Computed values

rev-vdW-DF2 gives solid V2(OiPr)8 (molecular crystal, space group P-1, 1 formula unit per primitive cell) (remark: this method missed its lab check on differences between like compounds; melting and decomposition are ignored; this method overstates metal-organics' vapor pressures, on average over tenfold; this functional's sublimation energies depend on the pseudopotentials) a common logarithm of the equilibrium vapor pressure in Pa at 0 °C of -1.4, a common logarithm of the equilibrium vapor pressure in Pa at 25 °C of 0.5, a common logarithm of the equilibrium vapor pressure in Pa at 50 °C of 2.1, a common logarithm of the equilibrium vapor pressure in Pa at 100 °C of 4.6 and a sublimation temperature T$_{sub}$ at a vapour pressure of 1 mmHg of 324 K.

r2SCAN-D4//rev-vdW-DF2 predicts that solid Gd(C12H22NO2)3 (C12H22NO2 has SMILES CCC(C=C([O-])C(C)(C)C)=NCCOC) (molecular crystal, space group P-1, 2 formula units per primitive cell, hypothetical packing copied from the Nd analogue) (remark: the same calculation in rev-vdW-DF2 missed its lab check on differences between like compounds; melting and decomposition are ignored; this method overstates metal-organics' vapor pressures, on average over tenfold) has a common logarithm of the equilibrium vapor pressure in Pa at 25 °C of -8.1, a common logarithm of the equilibrium vapor pressure in Pa at 225 °C of 2.9, a common logarithm of the equilibrium vapor pressure in Pa at 275 °C of 4.4, a common logarithm of the equilibrium vapor pressure in Pa at 325 °C of 5.6 and a sublimation temperature T$_{sub}$ at a vapour pressure of 1 mmHg of 475 K.

rev-vdW-DF2 predicts that solid B3S3Br3 (SMILES BrB1SB(Br)SB(Br)S1) (molecular crystal, space group P21/c, 4 formula units per primitive cell) (remark: this method missed its lab check on differences between like compounds; melting and decomposition are ignored; this functional's sublimation energies depend on the pseudopotentials) has a common logarithm of the equilibrium vapor pressure in Pa at 25 °C of -1.2, a common logarithm of the equilibrium vapor pressure in Pa at 50 °C of 0.0, a common logarithm of the equilibrium vapor pressure in Pa at 100 °C of 2.0, a common logarithm of the equilibrium vapor pressure in Pa at 150 °C of 3.5 and a sublimation temperature T$_{sub}$ at a vapour pressure of 1 mmHg of 377 K.

r2SCAN+rVV10//rev-vdW-DF2 gives solid Cu3(C9H24N3Si2)2(hmds) (C9H24N3Si2 has SMILES CN(C)C(=N[Si](C)(C)C)[N-][Si](C)(C)C) (molecular crystal, space group C2/c, 2 formula units per primitive cell) (remark: the same calculation in rev-vdW-DF2 missed its lab check on differences between like compounds; melting and decomposition are ignored) a common logarithm of the equilibrium vapor pressure in Pa at 25 °C of -11.4, a common logarithm of the equilibrium vapor pressure in Pa at 200 °C of -0.1, a common logarithm of the equilibrium vapor pressure in Pa at 250 °C of 1.7, a common logarithm of the equilibrium vapor pressure in Pa at 300 °C of 3.1 and a sublimation temperature T$_{sub}$ at a vapour pressure of 1 mmHg of 538 K.

r2SCAN+rVV10//rev-vdW-DF2 predicts that solid Al2(C7H17N2O)2(Me)4 (C7H17N2O has SMILES CN(C)CC([O-])CN(C)C) (molecular crystal, space group P-1, 1 formula unit per primitive cell, hypothetical packing copied from the In analogue, an ordered model of a disordered crystal) (remark: the same calculation in rev-vdW-DF2 missed its lab check on differences between like compounds; melting and decomposition are ignored) has a common logarithm of the equilibrium vapor pressure in Pa at 25 °C of -4.9, a common logarithm of the equilibrium vapor pressure in Pa at 75 °C of -1.5, a common logarithm of the equilibrium vapor pressure in Pa at 125 °C of 1.0, a common logarithm of the equilibrium vapor pressure in Pa at 175 °C of 3.0 and a sublimation temperature T$_{sub}$ at a vapour pressure of 1 mmHg of 424 K.

r2SCAN-D4//rev-vdW-DF2 predicts that Cr(C$_5$H$_5$)(CO)$_3$H in the solid state (molecular crystal, space group P21/c, 4 formula units per primitive cell) (remark: the same calculation in rev-vdW-DF2 missed its lab check on differences between like compounds; melting and decomposition are ignored; this method overstates metal-organics' vapor pressures, on average over tenfold) has a common logarithm of the equilibrium vapor pressure in Pa at 0 °C of 0.5, a common logarithm of the equilibrium vapor pressure in Pa at 25 °C of 1.7, a common logarithm of the equilibrium vapor pressure in Pa at 50 °C of 2.8, a common logarithm of the equilibrium vapor pressure in Pa at 100 °C of 4.4 and a sublimation temperature T$_{sub}$ at a vapour pressure of 1 mmHg of 307 K.